{"formula": "(010) PdAgS4 surface", "sg": "P2/c", "case": "7.7-Å-thick slab", "xc": "r2SCAN", "surface formation energy [J/m^2]": 0.2}
{"formula": "(010) ZrTiN surface", "sg": "C2/m", "case": "4.7-Å-thick slab", "xc": "HSEsol", "near-Fermi-level density of states (DOS, window half-width ≈ 0.2 eV) [states/eV per atom]": 0.544}
{"formula": "Sr2Ir4InSb3", "sg": "C222", "case": "Ge replacing Sb (Ge_Sb) (4-fold site), substituted fraction x = 1/9", "xc": "PET-MAD-S 1.6 (machine-learned potential)", "substitution energy [eV]": 0.2}
{"formula": "HfIrIn", "sg": "P-62m", "xc": "r²SCAN+SOC", "near-Fermi-level density of states (DOS, window half-width ≈ 0.2 eV) [states/eV per atom]": 0.283}
{"formula": "TiSi7C8", "sg": "Cm", "case": "neutral vacant Si site (Va_Si) (site 2 of 7), simulation box of 32 atoms", "xc": "HSE06", "remark": "doubtful: the cell, or its vacuum, may be too small for this result", "calculated widest gap in the density of states around EF [eV]": 1.966, "calculated energy separation between the highest filled and lowest empty states [eV]": 1.966}
{"formula": "BaAgAuS2", "sg": "C2/m", "case": "neutral native Ba interstitial (Ba_i), simulation box of 30 atoms", "xc": "HSE06", "calculated widest gap in the density of states around EF [eV]": 1.429, "calculated energy separation between the highest filled and lowest empty states [eV]": 1.429}
{"formula": "Y6Rh2Al5InGe4", "sg": "Amm2", "xc": "r2SCAN", "ΔHf [eV atom⁻¹]": -0.9}
{"formula": "(11-20) Mg4Pt2PdAg surface", "sg": "R-3m", "case": "11.2-Å-thick slab", "xc": "PBEsol", "work function [eV]": 4.2}
{"formula": "Sr2Pd2Ga", "sg": "Fdd2", "case": "(100) surface, 10.1 Å film", "xc": "PBEsol", "near-Fermi-level density of states (DOS, window half-width ≈ 0.2 eV) [states/eV per atom]": 0.701}
{"formula": "Zr3In", "sg": "P6_3/mmc", "case": "neutral Zr antisite on the In site (Zr_In) (site 1 of 2), simulation box of 32 atoms", "xc": "PBEsol", "remark": "doubtful: the average over energy may be far from the value at the Fermi level itself, and can even change the other way", "near-Fermi-level density of states (DOS, window half-width ≈ 0.4 eV) [states/eV per atom]": 1.001}
{"formula": "NbFePd14", "sg": "P4/mmm", "xc": "HSE06", "near-Fermi-level density of states (DOS, window half-width ≈ 0.4 eV) [states/eV per atom]": 0.558, "spin polarization around the Fermi energy [%]": -28.09, "highest spin moment of any atom [μ_B]": 3.868}
{"formula": "(001) SrRh2As2 surface", "sg": "P2_1/c", "case": "16.7-Å-thick slab", "xc": "N12", "remark": "doubtful: it includes the strain energy of another functional's geometry", "surface formation energy [J/m^2]": 0.9}
{"formula": "CaRuFeP2", "sg": "I-4m2", "xc": "HSE12s", "near-Fermi-level density of states (DOS, window half-width ≈ 0.4 eV) [states/eV per atom]": 0.268}
{"formula": "TlIn7Te4", "sg": "Cm", "xc": "PBEsol", "calculated Eg [eV]": 0.0}
{"formula": "Ti5C4N", "sg": "R-3m", "xc": "BLYP", "near-Fermi-level density of states (DOS, window half-width ≈ 0.4 eV) [states/eV per atom]": 0.235}
{"formula": "Ni3Cd4", "sg": "I4/mmm", "xc": "PET-OMat-S (machine-learned potential)", "compression modulus [GPa]": 91}